- fluorinated rutile GeO2(110), with 5.6 terminal F and 5.6 bridging F per nm², recoil ejection of F from the surface, kick along the outward normal to the F atom, which has 1 F-Ge bond to the surface and is outermost, 1.07 nm² cell at 0 K: r²SCAN length of its F-Ge bond to the surface (before the kick) 1.74 Å, Bader charge of the kicked F (before the kick) -0.65 e, mean Bader charge of the Ge bonded to it (before the kick) 2.45 e